compound	symmetry	method	bulk modulus [GPa]
tetragonal Ni4PtFe2Mn	P4/mmm	MACE-MPA-0 (machine-learned potential)	183
cubic Au6BBi2	Fm-3m	DFT-PBEsol	130
monoclinic Nb4Hf	C2/m	PET-OMAD-S (machine-learned potential)	133
NiZnSi6N6	Fm-3m	PET-OMat-S (machine-learned potential)	38